Simulation summary

* LiNi$_6$O$_6$F in #139: r²SCAN+U electron DOS mass m$_{de}$ 1.7 mₑ, N$_C$ (300 K) 5.4e+19 per cm³, energy difference from the first conduction band to the next with the same spin 0.01 eV, effective mass of a hole (m*$_h$) 1.1 mₑ, density of states effective mass of holes 2.2 mₑ, effective DOS N$_v$ (T = 300 K) 8.1e+19 per cm³